molybdenum triselenide [P21/m, #11]; DFT-HSE06 (remark: doubtful: the step to a band edge, which was taken from another method's bands, may not hold here); calculated smallest direct gap 0.628 eV
ZnWO3 [R-3c, #167]; DFT (LDA); density of states within about 0.2 eV of the Fermi level 0.442 states/eV per atom
Ag2BiS3 [P21/c, #14]; PET-OMat-S (machine-learned potential); lowest optical phonon at the zone centre (negative if imaginary) 16.69 cm⁻¹
TaNbCN [R-3m, #166], 25% unlike-species pairs, R-3m ordering; DFT-PBEsol; density of states within about 0.4 eV of the Fermi level 0.310 states/eV per atom
WNbAl6 [C2/m, #12]; DFT-PBEsol; mean distance from the W site to its 12 nearest neighbours 2.777 Å
magnesium tantalate [P42/mnm, #136]; DFT-PBEsol; lattice constant a 4.728 Å; lattice constant c 9.181 Å; density 7.802 g/cm³; mean distance to the nearest neighbour 1.991 Å [measured: a = 4.71, c = 9.2 Å (tetragonal, FeTa2O6 type)]
MoRu3 [Imm2]; PET-OMat-S (machine-learned potential); volume 14.2 Å³/atom
LaAu3InAl [P2/m, #10]; RPBE; formation energy -0.55 eV/atom
ordered Cd0.5Hg0.5Cl2 [P-4m2, #115]; PBE+D3(BJ) (remark: doubtful: the cell is unstable against strain in DFT); elastic constant C11 40.69 GPa; elastic constant C12 36.45 GPa; elastic constant C13 22.18 GPa; elastic constant C33 15.47 GPa; elastic constant C44 -23.86 GPa
NbReS2Se2 [P-6m2, #187], ε_[1-100] = +1%, uniaxial; r2SCAN+D3(BJ); density of states within about 0.2 eV of the Fermi level 0.667 states/eV per atom; energy relative to the unstrained cell 0.495 meV/atom; uniaxial stress, positive in tension 0.909 GPa
CrTiCN [Pmmm, #47]; DFT (LDA); magnetic moment 0.00 μB/atom
LuGdTe2 [R-3m, #166]; DFT-PBEsol; magnetic moment 1.71 μB/atom
BaPbHf2O6 [P4/mmm, #123], (001) biaxial strain, ε∥ = -2.4%, ε⊥ = 0; vdW-DF; electron effective mass 0.65 m_e
TaMoCo3Ni3 [Pm, #6]; DFT-PBE; volume 11.9 Å³/atom
SnPtS4 [P3m1, #156], (0001) biaxial strain, ε∥ = +1.6%, ε⊥ = 0; DFT (LDA); energy relative to the unstrained cell 6.397 meV/atom; mean in-plane stress, positive in tension 3.270 GPa
La2ScTiO6 [P4/mmm, #123], at 4 GPa; RPBE (remark: doubtful); largest spin moment on one atom 0.299 μB